DFT results

Compound, Case, Method, Remark, Quadrupole coupling eQVzz/h of ⁶⁹Ga [MHz], Net spin on the atom (in its Voronoi cell) [electrons]
alpha-GaN, "Li-Mn pair (Li_Ga–Mn_Ga), charge +1, spin 1/2, about Cs symmetry, nucleus: Ga with 4 N at 1.93 to 1.95 Å, 5.19 Å from the atom with the most spin", r2SCAN on HSE06 geometries, the ground state is unsure; may not be the lowest state of this charge; may be spin-contaminated, 11.2, 0.005